Computed values

Formula  Space group  Theory  Refractive index perpendicular to the c axis at 589 nm  Refractive index along the c axis at 589 nm
Ga<sub>2</sub>BeS<sub>4</sub>  No. 121  r2SCAN shifted to the HSE06 gap  2.41  2.45